HSE06 on r2SCAN+rVV10 geometries predicts that a free-standing (010) film of 6 cation layers cut from monoclinic (P21/c) Hf0.5Zr0.5O2 (Hf and Zr in alternate planes, with 1 × (O replaced by 2 Cl) on each face per 27 Å² cell) (remark: not checked against measurements) has a surface energy (mean of both faces, relative to the crystal and free HCl and H2O at 0 K) of 1.07 J/m2, an energy relative to the bulk monoclinic (P21/c) phase and free HCl and H2O at 0 K of 295.7 meV per cation, an energy change from the bare film (per O replaced by 2 Cl, taking up HCl and giving off H2O, negative if favorable) of -0.472 eV, a magnitude of the difference between its faces' vacuum levels of 0.47 eV and a change in ionisation energy from the bare film (from the bulk band edge, mean of both faces) of 0.16 eV. RPBE on rescaled PBEsol geometries gives the (3 2 -1)-oriented surface of intermetallic NiAl [Pm-3m] (miscut from (110), without reconstruction) (remark: not checked against measurements) a surface energy of 1.67 J/m2.